Simulation summary

gamma-Ni by WC → net moment 0.66 μB/atom; vs lab value: saturation moment per atom = 0.616 μB (extrapolated to 0 K)
GeHf2N4 (No. 122) by PBE0@PBE → theoretical band gap 3.55 eV
Na4MgCu (No. 97) by PET-OMAD-S (machine-learned potential) → shear modulus (Hill average) 6.64 GPa, Young's modulus (Hill average) 17.40 GPa, elastic constant C11 19.13 GPa, elastic constant C12 13.26 GPa, elastic constant C13 9.97 GPa, elastic constant C33 36.36 GPa
TaTi2NiSi4 (No. 6) by DFT (PBEsol) (remark: doubtful: it includes the strain energy of another functional's geometry) → energy of formation -0.56 eV/atom